First-principles data

r2SCAN on HSE06 geometries gives a lithium-on-aluminum substitution complexed with a scandium-on-aluminum substitution in wurtzite AlN (charge -1, spin 1/2, about Cs symmetry, nucleus: Al with 4 N at 1.88 to 1.91 Å, 2.92 Å from the atom with the most spin) (remark: the isotropic part lacks core polarization) a ²⁷Al isotropic hyperfine coupling constant of 7.13 MHz and a ²⁷Al anisotropic hyperfine constant b (A∥ = a + 2b) of 0.31 MHz. r2SCAN+rVV10 predicts that the reaction H(g) + NH2* → NH* + H2(g) (abstraction by a radical) at a surface C atom on otherwise H-covered diamond(001)-2×1 (a neighbouring C bears H, 1.01 nm² cell) (remark: this method missed its lab check on barriers) has an Ea from the adsorbed state of 0.17 eV, an ETS relative to separated reactants of 0.07 eV, an Eb,rev referenced to the adsorbed products of 0.51 eV and an overall kinetic barrier for reaction and desorption (largest cumulative climb between any state and a later one) of 0.17 eV.